Calculated properties

[RPBE + harmonic transition-state theory on rescaled rev-vdW-DF2 geometries and vibrations] O diffusion into the Rh(111) surface, adsorbed oxygen at 14.2 atoms per nm² (8 per cell), only the most loosely bound atom below the surface, moving from its most favorable site at most 2.15 Å deep to the most favorable one between 2.15 and 4.3 Å deep (remark: not checked against measurements): log₁₀ rate constant (s⁻¹) at 200 °C = -2.6, log₁₀ rate constant (s⁻¹) at 300 °C = 0.2, log₁₀ rate constant (s⁻¹) at 400 °C = 2.1